{"compound": "CaCdF₄", "space_group": "R3̄m", "system": "using the PbCdF₄ cell parameters", "method": "GGA-PBE", "mean nearest-neighbour distance [Å]": 2.458, "mean distance between the calcium site and the 8 closest atoms [Å]": 2.492}
{"compound": "Mg₆SeTe₅", "space_group": "Cmmm", "method": "HSE06@PBE", "computed band gap [eV]": 1.18}